crystal, symmetry, case, functional, remark, work function [eV]
YHf4Co5, P4/mmm, "(110) surface, 8.9 Å film", HSE12s, doubtful, 3.95
TiAg, -, "(101) film, about 14 Å thick, with Au for the outermost Ag", HSEsol, -, 4.46
orthorhombic WCoPt(010) surface, Imm2, 9.2 Å film, PBEsol, -, 4.88
orthorhombic WAg(010) surface, Cmme, 8.9 Å film, r²SCAN, -, 4.64